DFT results

Task: estimate the r2SCAN with HSE06's shift result for melt-quenched amorphous germanium bismuth silicon tellurium oxide (Ge0.17Bi0.16Si0.15Te0.52O1.92) (remark: a learned potential made the glass).
Answer: calculated Tauc gap 3.76 eV and refractive index at 633 nm 2.054